Simulation summary

* RbScO2 in R-3m: r2SCAN meta-GGA total magnetic moment per atom 0.00 μ_B/atom
* spinel Co2CuS4: r2SCAN meta-GGA total magnetic moment per atom 0.00 μ_B/atom
* rhombohedral GaFe3Er2 in R-3m, rhombohedral: r2SCAN meta-GGA (remark: 4f moments left out) total magnetic moment per atom 0.00 μ_B/atom
* monoclinic Ga4CdSb4Se in Cm, monoclinic: r2SCAN meta-GGA total magnetic moment per atom 0.00 μ_B/atom
* beta-MoFeO4 in C2/m, monoclinic: r2SCAN+U total magnetic moment per atom 0.00 μ_B/atom
* tetragonal Al2InPd5 in I4/mmm, tetragonal: DFT (PBEsol) total magnetic moment per atom 0.00 μ_B/atom
* orthorhombic WHo3O7 in C222_1, orthorhombic: r2SCAN+U (remark: 4f moments left out; the magnetic order is undecided) total magnetic moment per atom 0.09 μ_B/atom
* macedonite (TiPbO3): DFT (PBEsol) total magnetic moment per atom 0.00 μ_B/atom
* K2NiF4-type PbBa2O4: B3LYP total magnetic moment per atom 0.00 μ_B/atom
* tetragonal Mn2Rb3Br7 in I4/mmm, tetragonal: r2SCAN meta-GGA total magnetic moment per atom 0.00 μ_B/atom
* monoclinic Hf3ScSi4 in Pm, monoclinic: r2SCAN meta-GGA total magnetic moment per atom 0.00 μ_B/atom
* Ba2YInTe5 in Cmc21: r2SCAN meta-GGA total magnetic moment per atom 0.00 μ_B/atom
* Y4P3Se in I4/mmm: r2SCAN meta-GGA total magnetic moment per atom 0.00 μ_B/atom
* zinc-blende AlP in F-43m: r2SCAN+rVV10 total magnetic moment per atom 0.00 μ_B/atom
* Sc2Fe3Al in R-3m: r2SCAN meta-GGA total magnetic moment per atom 0.00 μ_B/atom
* tetragonal Ni4UP2 in P4_2/mnm, tetragonal: r2SCAN meta-GGA total magnetic moment per atom 0.00 μ_B/atom
* cubic Os4Sc11 in Fm-3m, cubic: r2SCAN meta-GGA total magnetic moment per atom 0.00 μ_B/atom
* rhombohedral TaFeMn2O6 in R3, rhombohedral: r2SCAN+U total magnetic moment per atom 0.00 μ_B/atom
* monoclinic BeGeSbP in Cc, monoclinic: r2SCAN meta-GGA total magnetic moment per atom 0.00 μ_B/atom
* InPrO3 perovskite: r2SCAN meta-GGA (remark: 4f moments left out) total magnetic moment per atom 0.00 μ_B/atom
* tetragonal GaAg2BS4 in I-4, tetragonal: HSE06 hybrid DFT total magnetic moment per atom 0.00 μ_B/atom
* trigonal Ta4Sr5O15 in P-3m1, trigonal: r2SCANh total magnetic moment per atom 0.00 μ_B/atom
* orthorhombic CaBaGe in Pnma, orthorhombic: HSE06 hybrid DFT total magnetic moment per atom 0.00 μ_B/atom
* monoclinic HgAg2SiSeS3 in Cm, monoclinic: HSE06 hybrid DFT total magnetic moment per atom 0.00 μ_B/atom